DFT results

compound, space group, system, observed, functional, remark, result
ordered Mg₀.₂₅Zn₀.₇₅O, "P3m1, trigonal", -, -, DFT (LDA), -, hole mass (harmonic mean over directions) 0.634 m_e
Zr₂HfO₆, "P-3m1, trigonal", under 8 GPa, -, DFT-PBE, -, hole mass (harmonic mean over directions) 0.716 m_e
TiZrSr₂O₆, "Amm2, orthorhombic", Amm2 starting geometry, -, DFT-PBEsol, doubtful, hole mass (harmonic mean over directions) 1.329 m_e
AuCs₃Se, "P6₃/mmc, hexagonal", -, -, rSCAN, -, hole mass (harmonic mean over directions) 3.083 m_e
W2Mo2S7Te, P3m1, -, -, GFN1-xTB (tight binding), -, hole mass (harmonic mean over directions) 0.732 m_e; shear modulus (Hill average) 36.70 GPa; Young's modulus (Hill average) 92.55 GPa; elastic constant C11 189.9 GPa; elastic constant C12 29.86 GPa
Al₂BiLaO₆, "P4/mmm, tetragonal", in the unit cell of LaYAl₂O₆, -, DFT-r2SCAN, doubtful, hole mass (harmonic mean over directions) 1.203 m_e
sinoite (Si₂N₂O), -, uniaxially strained by +1% along [100], -, SCAN, -, hole mass (harmonic mean over directions) 2.148 m_e
CsI, Fm-3m, +1.5% biaxial strain in the (001) plane, -, DFT-PBE, -, hole mass (harmonic mean over directions) 1.234 m_e
InCu₂ScO₄, "P2/m, monoclinic", under biaxial strain of +0.5% in the (001) plane, -, DFT-PBE, doubtful, hole mass (harmonic mean over directions) 4.040 m_e
TiHfSr₂O₆, "P4/m, tetragonal", -, -, DFT-PBEsol, -, hole mass (harmonic mean over directions) 1.211 m_e
Pb2ZrSnO6, Pmm2, +1.5% uniaxial strain along [100], -, DFT-PBEsol, doubtful, hole mass (harmonic mean over directions) 1.681 m_e
Mg6SiO8, P63mc, -, -, DFT-PBEsol, doubtful, hole mass (harmonic mean over directions) 4.382 m_e
SnGeSe2, -, "sheet, +1.2% biaxial strain in its plane", -, GLLB-SC, -, hole mass (harmonic mean over directions) 0.419 m_e
In₂ScYN₄, "Pm, monoclinic", under biaxial strain of +3% in the (001) plane, -, DFT-r2SCAN, -, "hole mass (harmonic mean over directions) 0.707 m_e; mean in-plane stress, positive in tension 11.10 GPa"
Hf₂SrBaO₆, "P4₂/mcm, tetragonal", -, -, DFT-PBE, doubtful, hole mass (harmonic mean over directions) 2.240 m_e
Sr3Hf2ZrO9, P4/mmm, -1.5% biaxial strain in the (001) plane, -, DFT-r2SCAN, -, "hole mass (harmonic mean over directions) 1.263 m_e; energy relative to the unstrained cell 8.747 meV/atom; mean in-plane stress, positive in tension -6.691 GPa"
Ag₆GeMoS₈, "Pm, monoclinic", -, -, DFT-PBEsol, doubtful, hole mass (harmonic mean over directions) 0.739 m_e
ZnCd₂Te₃, "I-4m2, tetragonal", uniaxially strained by -2% along [001], -, DFT-PBEsol, -, "hole mass (harmonic mean over directions) 0.157 m_e; energy relative to the unstrained cell 1.209 meV/atom; uniaxial stress, positive in tension -0.552 GPa"
PbSrZr2O6, Amm2, -, -, mBJ, -, hole mass (harmonic mean over directions) 1.808 m_e
MgSnS₂, "P4mm, tetragonal", -, -, DFT-PBEsol, -, hole mass (harmonic mean over directions) 0.713 m_e
Li2O, Pn-3m, -, -, DFT-PBEsol, -, hole mass (harmonic mean over directions) 2.101 m_e
4H-ZnS, -, -, ZnS (phase not stated): hole mass = 0.59 m_e, mBJ, -, hole mass (harmonic mean over directions) 0.599 m_e
ordered Ge₀.₅Si₀.₅O₂, "P2₁/c, monoclinic", -, -, DFT-PBEsol, doubtful, hole mass (harmonic mean over directions) 1.316 m_e
Ti₂SrBaO₆, "P4/mmm, tetragonal", -, -, DFT-PBE, doubtful, hole mass (harmonic mean over directions) 1.155 m_e